Crystal, Space group, System, Functional, Result
barium gadolinium oxide BaGd₂O₄, Pnma, (100) surface, r2SCAN meta-GGA, surface energy per unit area 0.93 J/m²
Cu12Al13Ge3O31(OH), Pm, -, r²SCAN+U+rVV10, E_f -2.29 eV/atom
Zn₂SiO₄-II, -, -, "r²SCAN+rVV10, without spin-orbit coupling, over all directions", electron effective mass m* 0.36 m₀
dysprosium oxide Dy₂O₃, R3̄m, -, r2SCAN meta-GGA, weighted surface energy of the Wulff shape 0.82 J/m²; surface area fraction of the dominant form on the equilibrium crystal shape 71 %; elongation of the equilibrium crystal shape 1